Calculated properties

| Crystal | Space group | Case | Theory | Result |
|---|---|---|---|---|
| NaF₃ (112̄0) surface | R3̄m | 3.7 Å film | HSE06 hybrid DFT | mean nearest-neighbor separation 1.805 Å; geometric slab thickness excluding atomic radii 2.074 Å; minimum interatomic distance 1.674 Å |
| Ti₆ZnGa | P4/mmm | neutral Zn on the Ti site (Zn_Ti) (next to 4 Ga and 8 Ti), 32-atom cell | GGA-PBEsol | density of states within about 0.4 eV of the Fermi energy 1.114 states/eV per atom |
| Mg₂GeSiN₄ | Pmn2₁ | Fe substitutional on Si (Fe_Si), 1 in 4 | DFT-LDA | total magnetization of the cell 4 μ_B; highest spin moment of any atom 3.128 μ_B |
| primitive-mixed CuAu Cu₂ZnSnS₄ | - | - | mBEEF | calculated energy separation between the highest filled and lowest empty states 0.217 eV |
| TaMoN₂ (112̄0) surface | P6̄m2 | 5.7 Å film | r2SCAN+SOC | γ_surf 2.52 J/m² |
| Hf₃TiAu₄ | Fmm2 | - | MACE-MPA-0 (machine-learned potential) | VRH shear modulus G 22.50 GPa; VRH-averaged elastic modulus E 63.77 GPa; max. Γ phonon freq. (computed cell) 171.7 cm-1; Poisson's ratio (Voigt–Reuss–Hill average) 0.417; polycrystalline P-wave velocity 3.245 km s⁻¹; shear sound speed (polycrystalline) 1.226 km s⁻¹ |
| Y₃ZnAg₂ | P3̄m1 | - | DFT-LDA | calculated E_gap 0.00 eV |
| Mg₃S₂Se | Cc | neutral Mg vacancy (V_Mg) (site 3 of 3), 48-atom cell | rVV10+SOC | total magnetization of the cell 1.981 μ_B; highest spin moment of any atom 0.378 μ_B; maximum magnitude of the site-projected orbital moment 0.044 μ_B |